Calculated properties

formula & space group & theory & result \\
\hline
C18H11BrN3O4Re & #2 & r2SCAN+rVV10 & mean Bader basin volume (Re) 14.1 Å³; mean Bader basin volume (C) 9.9 Å³; mean Bader basin volume (O) 19.1 Å³; mean Bader basin volume (N) 13.3 Å³; mean Bader basin volume (H) 5.9 Å³; mean Bader basin volume (Br) 38.6 Å³ \\
Tl2Cu(CO3)2 (thallium copper carbonate) & #14 & r2SCAN+U & mean Bader basin volume (Tl) 29.7 Å³; mean Bader basin volume (Cu) 9.2 Å³; mean Bader basin volume (C) 3.3 Å³; mean Bader basin volume (O) 13.9 Å³ \\
Ba2YTi3O8 & #123 & r2SCAN+U & mean Bader basin volume (Ba) 21.0 Å³; mean Bader basin volume (Y) 12.8 Å³; mean Bader basin volume (Ti) 8.8 Å³; mean Bader basin volume (O) 12.6 Å³ \\
Ti4GaCN2 & P63/mmc & DFT (r2SCAN) & mean Bader basin volume (Ti) 8.7 Å³; mean Bader basin volume (Ga) 21.0 Å³; mean Bader basin volume (C) 12.2 Å³; mean Bader basin volume (N) 11.4 Å³ \\
RbCuS4 & P212121 & DFT (r2SCAN) & mean Bader basin volume (Rb) 28.2 Å³; mean Bader basin volume (Cu) 14.1 Å³; mean Bader basin volume (S) 26.2 Å³ \\
ordered GeTe0.875Se0.125 & #160 & r2SCAN+rVV10 & mean Bader basin volume (Ge) 20.8 Å³; mean Bader basin volume (Te) 33.3 Å³; mean Bader basin volume (Se) 28.7 Å³ \\
CaMnO3 & Cmcm & r2SCAN+U & mean Bader basin volume (Ca) 10.5 Å³; mean Bader basin volume (Mn) 6.8 Å³; mean Bader basin volume (O) 11.4 Å³ \\
Ba5Bi3 & P63/mcm & r2SCAN+rVV10 & mean Bader basin volume (Ba) 33.9 Å³; mean Bader basin volume (Bi) 58.1 Å³ \\
TiVC2 & #166 & DFT (r2SCAN) & mean Bader basin volume (Ti) 7.6 Å³; mean Bader basin volume (V) 7.5 Å³; mean Bader basin volume (C) 11.3 Å³ \\
Si7C & #215 & DFT (r2SCAN) & mean Bader basin volume (Si) 17.0 Å³; mean Bader basin volume (C) 19.0 Å³ \\
Ni2Cu6Au & #166 & DFT (r2SCAN) & mean Bader basin volume (Ni) 11.8 Å³; mean Bader basin volume (Cu) 11.2 Å³; mean Bader basin volume (Au) 17.4 Å³ \\
Ba3SrCl8 & I4/mmm & r2SCAN+rVV10 & mean Bader basin volume (Ba) 26.2 Å³; mean Bader basin volume (Sr) 19.2 Å³; mean Bader basin volume (Cl) 32.7 Å³ \\
Co3Si & Pmmn & DFT (r2SCAN) & mean Bader basin volume (Co) 10.3 Å³; mean Bader basin volume (Si) 11.3 Å³ \\
Co5Ir & #65 & DFT (r2SCAN) & mean Bader basin volume (Co) 10.6 Å³; mean Bader basin volume (Ir) 16.9 Å³ \\
CsPbTa6Cl18 & #163 & DFT (r2SCAN) & mean Bader basin volume (Cs) 40.6 Å³; mean Bader basin volume (Pb) 25.1 Å³; mean Bader basin volume (Ta) 13.7 Å³; mean Bader basin volume (Cl) 28.2 Å³ \\
BiSb & Pmma & r2SCAN+rVV10 & mean Bader basin volume (Bi) 33.3 Å³; mean Bader basin volume (Sb) 33.3 Å³ \\
YCd3 & #225 & DFT (r2SCAN) & mean Bader basin volume (Y) 17.1 Å³; mean Bader basin volume (Cd) 24.5 Å³ \\
CaZr4Zn5 & P4/mmm & DFT (r2SCAN) & mean Bader basin volume (Ca) 14.6 Å³; mean Bader basin volume (Zr) 17.1 Å³; mean Bader basin volume (Zn) 22.0 Å³ \\
MgNbRu2 & P4/mmm & DFT (r2SCAN) & mean Bader basin volume (Mg) 5.2 Å³; mean Bader basin volume (Nb) 12.6 Å³; mean Bader basin volume (Ru) 21.8 Å³ \\
In2ZrS3 & P21/m & r2SCAN+rVV10 & mean Bader basin volume (In) 26.9 Å³; mean Bader basin volume (Zr) 12.5 Å³; mean Bader basin volume (S) 26.9 Å³ \\
CoSb2S2O4F12 & #2 & r2SCAN+U+rVV10 & mean Bader basin volume (Co) 9.1 Å³; mean Bader basin volume (Sb) 8.2 Å³; mean Bader basin volume (S) 13.2 Å³; mean Bader basin volume (O) 17.1 Å³; mean Bader basin volume (F) 15.2 Å³ \\
PaIBr6 & #12 & r2SCAN+rVV10 & mean Bader basin volume (Pa) 19.1 Å³; mean Bader basin volume (I) 46.3 Å³; mean Bader basin volume (Br) 38.1 Å³ \\
LaRh2Bi & R-3m & DFT (r2SCAN) & mean Bader basin volume (La) 21.8 Å³; mean Bader basin volume (Rh) 21.3 Å³; mean Bader basin volume (Bi) 25.2 Å³ \\
Tl2PdF4 & C2/m & DFT (r2SCAN) & mean Bader basin volume (Tl) 27.9 Å³; mean Bader basin volume (Pd) 20.7 Å³; mean Bader basin volume (F) 14.2 Å³ \\
Cs4Sn2Te7 & C2/c & r2SCAN+rVV10 & mean Bader basin volume (Cs) 41.5 Å³; mean Bader basin volume (Sn) 25.7 Å³; mean Bader basin volume (Te) 52.6 Å³ \\
NaHg2O2Cl & #180 & DFT (r2SCAN) & mean Bader basin volume (Na) 9.2 Å³; mean Bader basin volume (Hg) 23.4 Å³; mean Bader basin volume (O) 15.4 Å³; mean Bader basin volume (Cl) 32.0 Å³ \\
VO(PO4) & P4/n & r2SCAN+rVV10 & mean Bader basin volume (V) 6.6 Å³; mean Bader basin volume (P) 2.7 Å³; mean Bader basin volume (O) 13.9 Å³ \\
YCu8Ga4 & #139 & DFT (r2SCAN) & mean Bader basin volume (Y) 14.9 Å³; mean Bader basin volume (Cu) 13.6 Å³; mean Bader basin volume (Ga) 13.9 Å³ \\
LaCoSi2 & #63 & DFT (r2SCAN) & mean Bader basin volume (La) 20.4 Å³; mean Bader basin volume (Co) 14.7 Å³; mean Bader basin volume (Si) 18.4 Å³ \\
Cu3Zn2Al8 & #65 & DFT (r2SCAN) & mean Bader basin volume (Cu) 22.0 Å³; mean Bader basin volume (Zn) 26.3 Å³; mean Bader basin volume (Al) 10.5 Å³ \\
Sc5Zn4In & #123 & DFT (r2SCAN) & mean Bader basin volume (Sc) 12.6 Å³; mean Bader basin volume (Zn) 24.6 Å³; mean Bader basin volume (In) 31.0 Å³ \\
BaCaGe & Pnma & DFT (r2SCAN) & mean Bader basin volume (Ba) 32.3 Å³; mean Bader basin volume (Ca) 16.8 Å³; mean Bader basin volume (Ge) 51.0 Å³ \\